α-quartz silicon dioxide (space group P3221), substitutional Ag on the Si site, charge -2, spin 1/2, about C2 symmetry, nucleus: O with 1 Si at 1.56 Å and 1 Ag at 1.99 Å, 1.99 Å from the atom with the most spin, mean of 2 alike
functional: r²SCAN on HSE06 geometries
remark: the sign means little, as η is near 1
¹⁷O NQCC: -3.36 MHz